Simulation summary

[ωB97X-D3(BJ)] pre-reaction complex of the gas-phase protolysis TaI₅ + HN(CH₃)₂ → Ta(N(CH₃)₂)I4 + HI, multiplicity: singlet: Ta-I distance (bond that the reaction breaks) = 2.69 Å, Ta-I Mayer bond order (bond that the reaction breaks) = 1.17, H-N distance (bond that the reaction breaks) = 1.02 Å, H-N Mayer bond order (bond that the reaction breaks) = 0.94, Ta-N distance (bond that the reaction forms) = 2.41 Å, Ta-N Mayer bond order (bond that the reaction forms) = 0.39